DFT results

Crystal, Space group, Case, Functional, Remark, Result
the reaction Ir(CH2CHCHCH2)(Cp)* → Ir(cyclo[CCHCHCHCH])(CH2CHCHCH2)* + H* on Ir(111) precovered with 5.6 CO per nm², -, 1.61 nm² cell, rev-vdW-DF2, "this method missed its lab check on clean surfaces' barriers; the barrier may be too low, as DFT didn't follow the whole path", "forward activation barrier from the adsorbed reactant 0.29 eV; change in apparent activation energy relative to the clean surface, both measured from the gas phase -0.13 eV"
reaction RhCp(CO)2* → Rh(CO)2* + (Cp)* on Rh(111) precovered with 7.6 CO per nm², -, slab area 1.57 × 10⁻¹⁴ cm² per cell, harmonic transition-state theory on r2SCAN+rVV10//rev-vdW-DF2, "the same calculation in rev-vdW-DF2 missed its lab check on clean surfaces' barriers; DFT didn't follow the whole path; the slab's lower magnetic state isn't used; may be too fast, as any rise to the separated fragments isn't counted", "log10 k_fwd (s⁻¹) at 200 °C -1.7; log10 k_fwd (s⁻¹) at 300 °C 0.7; log10 k_fwd (s⁻¹) at 400 °C 2.5; log10 of the reactive sticking probability at 300 °C, assuming no blocking by the layer 0.0"
"SiO2(101) (α-cristobalite, 4.9 single silanols/nm²)", -, "reaction O-B(OiPr)2* + H2O → O-B(OH)(OiPr)* + iPrOH (co-reactant's ligand exchange; following O-H* + B(OiPr)3 → O-B(OiPr)2* + iPrOH; the grafted B is bonded to one O of the surface), simulation box cross-sectional area: 1.63 nm2", HSE06-D3(BJ)//r2SCAN+rVV10 with a ωB97M-V cluster correction, not checked against measurements, "pre-reaction adsorption energy (negative = energetically favorable) -0.60 eV; energy of the separated products relative to the separated reactants 0.55 eV; ΔE (separated reactants → adsorbed products, before desorption) -0.35 eV; desorption energy of the gaseous byproduct 0.90 eV"
surface reaction Ru(acac)3(ads) → Ru(acac)2(ads) + acac(ads) on Ru(0001) at an initial O coverage of 5.0 nm⁻², -, "1.59 nm² cell, acac: acetylacetonate", harmonic transition-state theory on rev-vdW-DF2, "this method missed its lab check on clean surfaces' barriers; the barrier may be far too high, as the path may not begin at the reactant's lowest pose; DFT didn't follow the whole path; may be too fast, as any rise to the separated fragments isn't counted", log10 k_fwd (s⁻¹) at 200 °C 0.9; log10 k_fwd (s⁻¹) at 300 °C 2.9; log10 k_fwd (s⁻¹) at 400 °C 4.4
"freestanding ZrO2 membrane with (001) faces and 6 cation layers, derived from the polar oIII polymorph (Pca2_1)", -, "polar axis [001], (1×2) surface cell of 53 Å² with 2 × (OH⁻ adsorbed on the P+ surface, H⁺ on the P− surface) and 2 In_Zr + 1 V_O, dopants at the slab center", LDA on r2SCAN+rVV10 geometries, not checked against measurements; includes a rearrangement of a face, In solution energy with bixbyite In2O3 as the In source and monoclinic ZrO2 as the sink 0.265 eV per In
rutile SnO2, "P4_2/mnm, #136", "Cr(Sn), charge -1, spin 3/2, about D2h symmetry", r2SCAN on HSE06 geometries, -, integrated spin density summed over all Cr sites 2.83 electrons; integrated spin density summed over all O sites 0.14 electrons; integrated spin density summed over all Sn sites 0.03 electrons
a single Pd adatom at a B step (with a triangular microfacet) of Ti(0001), -, -, transition-state theory on PBEsol, the same calculation in r2SCAN+rVV10 missed its lab check on barriers, per-path rate constant for interlayer hopping down the step at 25 °C 4.6e-09 s⁻¹; per-path rate constant for interlayer hopping down the step at 100 °C 6.2e-05 s⁻¹; per-path rate constant for interlayer hopping down the step at 250 °C 3.2 s⁻¹; per-path rate constant for interlayer hopping down the step at 400 °C 1300 s⁻¹
"In-Ga-Zn oxide (amorphous, 4:1:1 metal atomic ratio)", -, "O atom (neighbours Zn at 2.05 Å (which has 4 O), In at 2.15 Å (5 O), In at 2.16 Å (6 O), In at 2.41 Å (6 O); 2.56 Å from the defect) at an O vacancy (charge +2; the missing O was bonded to 3 In and 2 Zn; nearest metals In at 2.3 Å, Zn at 2.5 Å, In at 2.5 Å, Zn at 2.5 Å and In at 2.6 Å)", DFT (r2SCAN), "not checked against measurements; a learned potential made the glass; includes a lasting rearrangement of the glass; without the cell's charged background, about 0.2 eV higher per unit of positive charge; with the core hole its sign may differ", "initial-state O 1s core-level binding energy shift relative to the O average in the defect-free film 0.31 eV; O 1s BE shift (initial state only, same atom, defective minus pristine) 0.52 eV"
monoclinic ZrO2, -, "(Hf(Zr)–Mg(Zr)) defect complex, charge -2, atom: Hf with 7 O at 2.08 to 2.27 Å, part of the defect", r2SCAN ΔSCF, "such values missed their lab check, which had only other elements; the frozen core may make Hf's shifts 10 to 20% too large", "Hf 4f XPS chemical shift vs. Hf on the Zr site (q = 0) -0.37 eV; initial-state term of ΔEB(Hf 4f) (reference: Hf on the Zr site, defect charge 0) -0.36 eV; core-hole screening contribution to the Hf 4f binding-energy shift with respect to substitutional Hf_Zr with charge 0 -0.01 eV"
bare monoclinic HfO2(-111), -, "surface Hf atom (bonded to 6 O, and to Cl of the adsorbate; 1.4 Å below the adsorbate-free surface's top heavy atom; one of 4 alike) beside reacted WCl6 (split into Cl5W (on Hf and O) and Cl (on Hf)), coverage 0.76 per nm²", r2SCAN ΔSCF on r2SCAN+rVV10 geometries, "its lab check passed, but had no case like this; its calibration, in a metal, may not carry over; other products may be lower; less sure for a transition metal in a compound", BE(Hf 4f7/2) relative to E_vac of the surface prior to adsorption (single-line experimental calibration) 21.53 eV
"2H-MoSe2:Sb (P63/mmc, 6.25% Se-site substitution, [Sb] = 2.0×10²¹ cm⁻³)", -, "layered crystal in bulk form, neutral dopant superlattice, r2SCAN+rVV10 cell parameters of the undoped host, SOC excluded", HSE06 on r2SCAN+rVV10 geometries, not checked against measurements, "energy of the conduction valley at 0.25 of the way from K to H relative to the band edge in the undoped host 0.171 eV; Δ energy of the conduction valley 0.25 of the way from K to H above the CBM, doped vs. undoped 0.087 eV; energy of the K valence-band valley below the valence-band maximum in the undoped host 0.274 eV"
reaction C2H4* → 2 CH2* on Al/Cu-terminated θ-CuAl2(101), -, -, harmonic transition-state theory on rev-vdW-DF2, this method missed its lab check on barriers; the saddle has no imaginary mode on a rigid slab, "log10 k_fwd (s⁻¹) at 200 °C 4.0; log10 k_fwd (s⁻¹) at 300 °C 5.6; log10 k_fwd (s⁻¹) at 400 °C 6.7; 300 °C reverse rate constant per site at unit coverages, log10(k/s⁻¹) 7.8; log10 of the reaction probability per incident gas molecule at 300 °C -6.6"
rutile TiO2, "P4_2/mnm, #136", "Ru(Ti), charge +2, spin 1, about C2 symmetry, nucleus: O with 1 Ru at 1.80 Å and 2 Ti at 2.13 Å, 1.8 Å from the atom with the most spin", hybrid DFT (HSE06), -, p-orbital spin population in the atom's PAW sphere 0.105 electrons
"Si3N4 (amorphous, surface NH2: 4.3 nm⁻², surface NH: 4.3 nm⁻²)", -, "etch step (*N)2(*NH)Si(NH2) + HF(g) + NH3(g) → (*N)2SiF(NH2)···*NH2 + NH3(g) (HF adding across the Si-N back bond (to *NH), with NH3 as the proton's relay), at the Si initially bound to N at 1.71, 1.71, 1.81 and 1.85 Å, lateral cell area 1.16 nm²", r2SCAN+rVV10, "one patch of a glass that a learned potential made; one site of one small amorphous model; other bonds change too; the saddle covers only a later part of the step; the surface is metastable, as it has a lower form", ZPE correction to Ea (adsorbed state → TS) 0.03 eV; ΔZPE (separated reactants → TS) 0.23 eV
SiGe (F-43m) with Mn on 1.56% of the Si sites (3.7×10²⁰ cm⁻³), -, "ordered alloy, periodic array of neutral dopants, at the undoped r2SCAN lattice, no spin-orbit coupling", LAK on r2SCAN geometries, not checked against measurements; a negative gap means that bands overlap, computed minimum filled-to-empty band gap E_gap of the doped material across the Brillouin-zone sampling points -0.353 eV
rhombohedral Bi2Se3, "R-3m, #166", "I(Se), Wyckoff position 6c, 3-fold coordinated by Bi, mean distance 2.85 Å, elemental reservoirs", hybrid DFT (HSE06), not checked against measurements, formation energy for EF in the middle of the band gap -0.10 eV; stable charge state q at midgap EF 1 e; ΔEf(q = +1) with the Fermi energy at the VBM -0.52 eV